Re in an interstitial position (Re_i) in Si (silicon) (charge -1, spin 1, about Td symmetry, nucleus: Si with 4 Si at 2.35 to 2.38 Å and 1 Re at 2.71 Å, 2.71 Å from the atom with the most spin, mean of 6 alike) was studied in DD-PBE0 on HSE06 geometries (remark: sensitive to the k-mesh; rough, as it's sensitive to the k-mesh; the isotropic part lacks core polarization), where its isotropic ²⁹Si hyperfine coupling a equals 8.30 MHz and its axial ²⁹Si hyperfine coupling b (A∥ = a + 2b) equals -0.33 MHz.
The F-vacancy pair (F_C–V_Si) in 4H-silicon carbide (#186) (4H polytype, charge +2, spin 3/2, on the hexagonal site of Si and the quasi-cubic site of C, about Cs symmetry, nucleus: Si with 4 C at 1.85 to 1.90 Å, 1.85 Å from the atom with the most spin, mean of 2 alike, the higher in isotropic coupling's size of 2 such) was studied in HSE (remark: a state with opposed spins is lower; not HSE06's ground state; the isotropic part lacks core polarization), where its isotropic ²⁹Si hyperfine coupling a equals 11.1 MHz and its axial ²⁹Si hyperfine coupling b (A∥ = a + 2b) equals -0.14 MHz.
Within DD-PBE0 on HSE06 geometries, Al at the Si position (Al_Si) in low quartz (silica) (charge +1, spin 1, about C2 symmetry, nucleus: Si with 4 O at 1.60 to 1.63 Å, 3.87 Å from the atom with the most spin, mean of 2 alike) (remark: HSE06, which gave the structure, may spread the hole too far; the isotropic part lacks core polarization) is found to have an isotropic ²⁹Si hyperfine coupling a of 1.02 MHz and an axial ²⁹Si hyperfine coupling b (A∥ = a + 2b) of -0.23 MHz.
Within DD-PBE0 on HSE06 geometries, C in an interstitial position (C_i) in β-silicon nitride (#176) (charge +3, spin 1/2, about Cs symmetry, nucleus: Si with 4 N at 1.70 to 1.87 Å, 2.35 Å from the atom with the most spin, mean of 2 alike) (remark: the isotropic part lacks core polarization) is found to have an isotropic ²⁹Si hyperfine coupling a of -28.9 MHz and an axial ²⁹Si hyperfine coupling b (A∥ = a + 2b) of -0.80 MHz.